Computed values

| Formula | Symmetry | System | Theory | Calculated electronic band gap [eV] |
|---|---|---|---|---|
| MgBeSe2 | I-42d, no. 122 | (110) surface plane, 4.0 Å thick | DFT (LDA) | 3.3 |